Computed values

DFT-r2SCAN gives SnCd5S3TeSe2 in Cm an average of the 6 shortest interatomic distances from the Cd site of 2.843 angstrom.
DFT-PBEsol predicts that Rb2AgLaCl6 in Fm-3m has a calculated minimum vertical band gap of 3.635 eV.
DFT-r2SCAN gives Ba2Ir3O8 in C2/m a volume per atom of 15.2 Å3/atom.
MACE-MPA-0 (machine-learned potential) predicts that LuScTa2O8 in P2 (+1.5% (100) biaxial strain) has a volume per atom of 12.5 Å3/atom.
DFT-r2SCAN predicts that BaGa2GeO6 in R-3 has a bulk modulus B of 116 GPa.
DFT-HSE06 gives Zr2BiAs in R-3m an E_form of -0.88 eV atom⁻¹.
DFT-r2SCAN gives Hf2Ga3 in Cmcm (remark: doubtful: two programs disagree under PBEsol) an optical extinction coefficient at a wavelength of 589 nm of 2.549.
DFT-r2SCAN gives MnAl2 in P4/mmm (120° spin spiral) a calculated E_gap of 0.00 eV.
WC predicts that La6HfNbBi10 in P-31m has an average DOS within approximately ±0.4 eV of the Fermi level of 0.515 states/eV per atom.
vdW-DF-cx gives NaAu3ZrSe2S2 in Cmm2 an E_form of -0.58 eV atom⁻¹.
MACE-MPA-0 (machine-learned potential) predicts that CaSiN2 in P4/nmm (remark: doubtful: the cell is unstable against strain in DFT) has an elastic modulus C11 of 174.5 GPa, an elastic modulus C12 of 204.7 GPa, an elastic modulus C13 of 73.58 GPa, an elastic modulus C33 of 301.4 GPa and an elastic modulus C44 of 70.13 GPa.
BEEF-vdW gives PdNi2InSb in P3m1 (+1% (0001) biaxial strain) a volume per atom of 17.4 Å3/atom.